methylated a-SiO2 representing SiOCH, with surface densities of 2.8 nm⁻² for Si-CH3 and 1.4 nm⁻² for OH, reaction iPrOH → OiPr* + H* (by O-H scission, opening one of the surface's Si-O bonds; iPrOH = isopropanol), A = 1.45 nm² per cell
functional: rev-vdW-DF2//r²SCAN+rVV10
remark: not checked against measurements; one patch of a glass that a learned potential made; the slab may have a lower form
energy change of reaction from isolated reactants to adsorbed products: -0.10 eV